Calculated properties

AgCrZrS4 [Cm]; r2SCAN; zz component of the Ag electric-field-gradient tensor in its principal axis system: -4.12 ×10²¹ V/m²; quadrupole asymmetry parameter for silver: 0.16; zz component of the Cr electric-field-gradient tensor in its principal axis system: 1.21 ×10²¹ V/m²; quadrupole asymmetry parameter for chromium: 0.51; size of the Cr NMR quadrupolar coupling C_Q: 4.38 MHz; highest NQR transition frequency for Cr: 2.28 MHz
Mn3Pt [P63/mmc]; r2SCAN; per-atom electron population of the occupied Mn(3d) states: 5.6; occupied Mn 3d band center relative to the Fermi level: -3.41 eV; per-atom electron population of the occupied Pt(5d) states: 9.1; occupied Pt 5d band center relative to the Fermi level: -4.05 eV
Hf2Co2Ga [Immm]; r2SCAN; hyperbolic window width: 0.00 eV; interband ε_2 averaged over 800–2500 nm: 38
Ba2Pt3InGa4 [P-4m2]; r2SCAN; unscreened free-electron (Drude) plasma energy: 4.13 eV; lowest principal unscreened plasma frequency: 2.69 eV; lowest plasmon excitation energy: 11.84 eV; localised surface plasmon Q factor (−ε_1/ε_2) for 633 nm light: 0.36; opaque-surface solar absorptance α_sol: 38 %; visible light transmittance of a 10 nm film: 28 %